DFT results

## hydrogen interstitial near the heterointerface of an amorphous Hf0.5Zr0.5O2 film on amorphous SiO2, 4.5 Å from interface 1 in a-Hf0.5Zr0.5O2, bonded to 1 O for q = +2 and to 1 Hf + 1 Zr for q = -2
TASK results
remark: one site in one model; shallow levels aren't counted; its depth differs with its charge
stable charge with the Fermi level at the VBM of amorphous Hf0.5Zr0.5O2: 1 e
stable charge with the Fermi level at the CBM of amorphous Hf0.5Zr0.5O2: -2 e